Calculated properties

| compound | space group | case | method | remark | result |
|---|---|---|---|---|---|
| AgAlSnTe₄ | I-4, #82 | - | r2SCAN+rVV10 | - | ΔEf -0.30 eV per atom |
| CsTmZnTe₃ | Cmcm, #63 | - | r2SCAN+rVV10 | 4f moments left out | net magnetization 0.00 Bohr magnetons per atom |
| C₆H₄N₂S₄ | P2₁/c, #14 | - | r2SCAN+rVV10 | - | calculated density 1.80 g/cm³; E_compound − E_competing phases 351 meV/atom; crystal binding energy relative to isolated atoms 4.64 eV per atom |
| KDyO₂ | R-3m, #166 | start: r²SCAN | G₀W₀@r2SCAN | 4f levels left out | lowest direct r2SCAN+G0W0 bandgap 6.43 eV; r2SCAN-based G0W0 direct–fundamental gap difference 0.00 eV |
| Co8Ni23Sn | P4/mmm | - | r²SCAN | - | atomic volume 10.9 A^3/atom |
| Nd₃Ag₄Sn₄ | Immm, #71 | - | r²SCAN | - | calculated density 8.31 g/cm³; E_compound − E_competing phases -35 meV/atom; DOS at the Fermi level 0.20 per eV per atom |
| Ag2CdSiTe2S2 | C2 | (201) surface | r2SCAN+rVV10 | - | surface energy σ 0.45 J/m^2 |
| double perovskite Sr₂MgUO₆ | - | - | HSE | - | calculated min. direct gap 4.12 eV; calculated band gap with SOC 3.80 eV; calculated density 6.46 g/cm³; E_compound − E_competing phases 28 meV/atom |